Computed values

An O atom (bonded to 2 In and 2 Zn; 3.75 Å from the defect) at an O vacancy (charge 0; the missing O was bonded to 1 In, 1 Ga and 2 Zn; nearest metals Ga at 1.5 Å, In at 1.9 Å, Zn at 2.4 Å, Zn at 2.5 Å and Zn at 3.6 Å) in InGaZnO4 (amorphous, low density, 5.24 g/cm³) was studied in r²SCAN (remark: not checked against measurements; a learned potential made the glass; with the core hole its sign may differ), where its initial-state O 1s binding energy relative to the average for oxygen in the defect-free film equals 0.14 eV and its initial-state O 1s core-level shift (CLS) from the same atom's binding energy in the pristine structure equals 0.02 eV.